Simulation summary

CuGaGeTe4 (I-4), temperature: 300
functional: r²SCAN
c-axis lattice thermal conductivity at 300 K from the Boltzmann transport equation with r2SCAN: 5.67 W/(m K)

orthorhombic Ba2CaBi2 (Pnma, no. 62), temperature: 300
functional: r2SCAN+rVV10
c-axis lattice thermal conductivity at 300 K from the Boltzmann transport equation with r2SCAN: 0.44 W/(m K)

tetragonal ZnGa2TiN4 (I-42m, no. 121), temperature: 300
functional: r²SCAN
c-axis lattice thermal conductivity at 300 K from the Boltzmann transport equation with r2SCAN: 59.26 W/(m K)
r2SCAN gain in phonon thermal conductivity at 300 K with all elements monoisotopic: 6.9 %

KMo2O4 (P-1), temperature: 300
functional: r²SCAN
c-axis lattice thermal conductivity at 300 K from the Boltzmann transport equation with r2SCAN: 2.96 W/(m K)

K2CdZn2GeTe6 (C2/c), temperature: 300
functional: r²SCAN
c-axis lattice thermal conductivity at 300 K from the Boltzmann transport equation with r2SCAN: 0.18 W/(m K)

tetragonal LiCu2TaTe4 (P-42m, no. 111), temperature: 300
functional: r2SCAN+rVV10
c-axis lattice thermal conductivity at 300 K from the Boltzmann transport equation with r2SCAN: 3.22 W/(m K)

ZnGaGeN3 (P21), temperature: 300
functional: r²SCAN
c-axis lattice thermal conductivity at 300 K from the Boltzmann transport equation with r2SCAN: 74.59 W/(m K)

TiGeO4 (Cmmm), temperature: 300, grain: 20
functional: r²SCAN
c-axis lattice thermal conductivity at 300 K from the Boltzmann transport equation with r2SCAN: 29.57 W/(m K)